Computed values

At the r²SCAN level, a Ga atom (neighbours O at 1.79, 1.82, 1.85 and 1.94 Å; nearest metal Ga at 3.01 Å; 2.51 Å from the defect) at interstitial H (charge +1; as a hydroxyl; nearest metals Zn at 2.5 Å, Ga at 2.5 Å, Zn at 2.5 Å, Ga at 2.7 Å and Zn at 3.0 Å) in InGaZnO₄ in a low-density amorphous state at 5.53 g/cm³ (remark: not checked against measurements; a learned potential made the glass; without the cell's charged background, about 0.2 eV higher per unit of positive charge; with the core hole its sign may differ) shows an initial-state ΔBE(Ga 1s) vs. the Ga mean in the defect-free film of 0.41 eV and a Ga 1s binding energy shift in the initial-state approximation, relative to the same atom without the defect of 0.66 eV.